* Hf3Fe8Ge (space group R3m): r2SCAN+SOC magneto-crystalline anisotropy energy density K_MCA -0.35 MJ/m³, magnetic anisotropy ΔE -0.046 meV per magnetic atom
* CoNi12Sb3 (space group P4/mmm): r2SCAN+SOC magneto-crystalline anisotropy energy density K_MCA 0.13 MJ/m³, magnetic anisotropy ΔE 0.081 meV per magnetic atom
* YCoRh2B (space group P4/mmm): r2SCAN+SOC magneto-crystalline anisotropy energy density K_MCA 0.32 MJ/m³, magnetic anisotropy ΔE 0.14 meV per magnetic atom
* Zr4CrZn3 (space group P4/mmm, no. 123): r2SCAN+SOC magneto-crystalline anisotropy energy density K_MCA 0.20 MJ/m³, magnetic anisotropy ΔE 0.18 meV per magnetic atom